* RhLaPN (P4/nmm, #129): HSE06 computed energy gap 0.00 eV
* CrNiSe2 (P2_1/c, #14): r2SCAN+rVV10 E_f -0.46 eV atom⁻¹